* InGaZnO$_{4}$ (amorphous, low density, 5.24 g/cm³), In atom (neighbours O at 2.01, 2.05, 2.18 and 2.28 Å; nearest metal Ga at 2.94 Å; 5.08 Å from the defect) at an O vacancy holding one H (charge 0; as H on metal; the missing O was bonded to 2 Ga and 1 Zn; nearest metals Ga at 1.7 Å, Zn at 2.0 Å, Ga at 2.3 Å, Zn at 3.0 Å and Zn at 3.4 Å): HSE06 on r²SCAN geometries (remark: not checked against measurements; a learned potential made the glass; it may ionize in a larger cell; this method's Ga and In couplings were 30 to 70% too small in two measured radicals; the isotropic part lacks core polarization; this form is never the stable one in HSE06) isotropic hyperfine interaction with the indium-115 nucleus 1628 MHz, ¹¹⁵In hyperfine coupling tensor principal component (smallest in magnitude) 1556 MHz, ¹¹⁵In hyperfine coupling tensor principal component (intermediate in magnitude) 1563 MHz, ¹¹⁵In HFCC (largest-magnitude principal component) 1764 MHz